DFT results

Cd1 Rh1 Te1 in F-43m, cubic by WC => mean atomic volume 21 A^3/atom
In1 Pt2 Sc3 in P4/mmm, tetragonal by PBEsol => lowest optical phonon frequency at Γ (imaginary shown as negative) 52.34 cm^-1
Co1 Ir5 Si3 in I-4m2, tetragonal by r²SCAN (remark: doubtful) => spin polarisation near the Fermi level -35.82 %, largest atomic spin magnetic moment 1.143 μB
Zr2VS2Se4 in P3m1 by r²SCAN => mean density of states in a window of roughly ±0.2 eV centred on E<sub>F</sub> 0.251 states/eV per atom, spin polarisation near the Fermi level 73.84 %, largest atomic spin magnetic moment 1.456 μB
Sc2Te2S in R-3m by rev-vdW-DF2 => mean atomic volume 25 A^3/atom
In1 Sb1 in P-6m2, hexagonal, lattice parameters set to InBi values by HISS+SOC => computed E<sub>g</sub> 0.0 eV [experiment: unstrained In1 Sb1 (ZnS type, F-43m): band gap = 0.17 eV (298 K)]
Ta11 W1 in Cmmm, orthorhombic, (001) plane strained biaxially by +4.5% by PET-OMAD-S (machine-learned potential) => mean atomic volume 18 A^3/atom
HfSn3O8 in Cmmm, -1.5% biaxial strain in the (100) plane by PBEsol => mean atomic volume 12 A^3/atom